formula  symmetry  system  theory  remark  result
Cu2CdGeTe2Se2  Fmm2  Al on Ge's site  HSE06  -  transition level above valence band (0/-1) 0.03 eV; transition level below conduction band (0/-1) 0.58 eV
AgCuHgSiSe4  I-4  Cu vacancy  HSE06  -  transition level above valence band (0/-1) 0.04 eV; transition level below conduction band (0/-1) 0.81 eV
KZn₂BO₃Cl₂  R32, no. 155  nitrogen substitutional on oxygen  HSE06  -  transition level above valence band (0/-1) 3.10 eV; transition level below conduction band (0/-1) 2.49 eV
Bi2MgO5  Pbca  interstitial H  HSE06  further charges may be stable  transition level above valence band (+1/-1) 1.47 eV; transition level below conduction band (+1/-1) 0.20 eV
4H-SiC  P63mc  Be on Si's site next to Sc on Si's site  HSE06  Be_Si–Sc_Si(+1) can rearrange into a lower defect; Be_Si–Sc_Si can rearrange into a lower defect  transition level above valence band (+1/0) 0.39 eV; transition level below conduction band (+1/0) 2.75 eV
Rb<sub>2</sub>Se<sub>2</sub>  P-62m  I substituting for Se, Wyckoff position 4h (1/3, 2/3, 0.2)  r2SCAN+rVV10 with HSE06 band edges  further charges may be stable  transition level above valence band (0/-1) 1.07 eV; transition level below conduction band (0/-1) 0.80 eV
monoclinic ZrO<sub>2</sub>  -  complex of Ti substituting for Zr and C substituting for O  r2SCAN  -  transition level above valence band (+4/+2) 1.74 eV; transition level above valence band (+2/-2) 2.41 eV
zircon-type YAsO<sub>4</sub>  I4<sub>1</sub>/amd  As-on-Y antisite  HSE06  further charges may be stable  transition level above valence band (+2/0) 0.81 eV; transition level below conduction band (+2/0) 5.30 eV
Si<sub>2</sub>CN<sub>4</sub>  Aea2  Co substituting for Si  r2SCAN with HSE06 band edges  further charges may be stable  transition level above valence band (+1/0) 0.55 eV; transition level below conduction band (+1/0) 5.23 eV; transition level above valence band (0/-1) 1.57 eV; transition level below conduction band (0/-1) 4.20 eV; transition level above valence band (-1/-2) 3.21 eV; transition level below conduction band (-1/-2) 2.56 eV
alpha-quartz SiO<sub>2</sub>  -  complex of C substituting for O and As substituting for Si  PBE0  As_Si–C_O(+4) may not be converged; As_Si–C_O can rearrange into a lower defect; the host may rearrange around As_Si–C_O(+2); the host may rearrange around As_Si–C_O(+4)  transition level above valence band (+4/+2) 0.94 eV
BeAs2  C2/c  Ge on As's site, site 8f at 0.24 0.31 0.25  HSE06  -  transition level above valence band (0/-1) 0.03 eV; transition level below conduction band (0/-1) 0.98 eV
ordered Mg<sub>0.5</sub>Zn<sub>0.5</sub>Se  I-42d  vacancy on the Zn sublattice  r2SCAN+rVV10 with HSE06 band edges  further charges may be stable  transition level above valence band (-1/-2) 1.59 eV; transition level below conduction band (-1/-2) 1.47 eV
ZnMoTeO6  P21212  Sb on Te's site  HSE06  -  transition level above valence band (+1/-1) 2.08 eV; transition level below conduction band (+1/-1) 2.05 eV
Nd<sub>4</sub>Na<sub>5</sub>Si<sub>4</sub>O<sub>16</sub>F  I-4  vacancy on the F sublattice  HSE06  further charges may be stable; 4f levels left out  transition level above valence band (+1/0) 4.98 eV; transition level below conduction band (+1/0) 1.34 eV; transition level above valence band (0/-1) 5.73 eV; transition level below conduction band (0/-1) 0.60 eV
CdK<sub>2</sub>O<sub>2</sub>  Pbcn  Li substituting for Cd  r2SCAN with HSE06 band edges  -  transition level above valence band (0/-1) 1.61 eV; transition level below conduction band (0/-1) 1.12 eV
ordered Hf<sub>0.5</sub>Zr<sub>0.5</sub>O<sub>2</sub>  Pc  complex of W substituting for Hf and La substituting for Hf, modeled as an ordered alloy  r2SCAN  -  transition level above valence band (+2/+1) -0.11 eV; transition level above valence band (+1/0) 2.63 eV; transition level above valence band (0/-1) 3.02 eV; transition level above valence band (-1/-2) 4.05 eV
C<sub>4</sub>H<sub>6</sub>N<sub>7</sub>NaO<sub>2</sub>  P2<sub>1</sub>/c  vacancy on the H sublattice, on the 4e position, fractional coordinates 0.49, 0.59, 0.25  HSE06  -  transition level above valence band (+1/0) 2.90 eV; transition level below conduction band (+1/0) 2.13 eV; transition level above valence band (0/-1) 4.37 eV; transition level below conduction band (0/-1) 0.66 eV
ordered In<sub>0.5</sub>Al<sub>0.5</sub>Sb  I-42d  Mg substituting for In  DD-RSH-CAM  -  transition level above valence band (0/-1) 0.03 eV; transition level below conduction band (0/-1) 1.39 eV
Li<sub>2</sub>GeO<sub>3</sub>  Cmc2<sub>1</sub>  vacancy on the O sublattice, 8b position, fractional coordinates 0.15, 0.18, 0.4  HSE06  further charges may be stable  transition level above valence band (+2/0) 2.22 eV; transition level below conduction band (+2/0) 3.45 eV
TiSrO<sub>3</sub>  R-3c  vacancy on the Sr sublattice  r2SCAN with HSE06 band edges  further charges may be stable; By its imaginary polar vibration the perfect crystal would distort at 0 K, and these numbers are for the undistorted form  transition level above valence band (+2/-2) 0.52 eV; transition level below conduction band (+2/-2) 2.88 eV
Rb2NaHoF6  I4/m  F vacancy, site 4e at 0 0 0.26  DD-RSH-CAM  4f levels left out  transition level above valence band (+1/0) 10.28 eV; transition level below conduction band (+1/0) 2.93 eV; transition level above valence band (0/-1) 11.68 eV; transition level below conduction band (0/-1) 1.53 eV
Sn<sub>3</sub>TiO<sub>8</sub>  Immm  Nb substituting for Ti  HSE06  further charges may be stable  transition level above valence band (+1/0) 2.97 eV; transition level below conduction band (+1/0) 0.81 eV
B1 SrO  -  native O interstitial  DD-RSH-CAM  -  transition level above valence band (0/-2) 4.32 eV; transition level below conduction band (0/-2) 2.07 eV
ZrMg<sub>6</sub>O<sub>8</sub>  Fm-3m  Nb substituting for Zr  HSE06  The perfect crystal gains by a distortion that a defect or a carrier set off in another calculation, so it is probably unstable at 0 K, and these numbers are for the undistorted form  transition level above valence band (+1/0) 4.10 eV; transition level below conduction band (+1/0) 2.11 eV; transition level above valence band (0/-1) 5.29 eV; transition level below conduction band (0/-1) 0.93 eV; transition level above valence band (-1/-2) 6.19 eV; transition level below conduction band (-1/-2) 0.03 eV